Calculated properties

| Formula | Space group | Theory | Magnetic moment [μB per atom] |
|---|---|---|---|
| tetragonal V8N | No. 136 | r²SCAN | 0.00 |
| Cr5S7Cl | R3m | GGA-PBE | 0.00 |
| monoclinic copper nitrate | No. 14 | r²SCAN | 0.00 |
| rhombohedral Cs4CdAs2 | No. 166 | r²SCAN | 0.00 |